Computed values

* La3InAl2H18 in P-3, No. 147: r²SCANh density 4.21 g/cm³
* NaPb2BiTe4 in P2/m: r²SCAN+rVV10 density 7.31 g/cm³, energy above competing phases 33 meV/atom, cohesive energy 3.02 eV/atom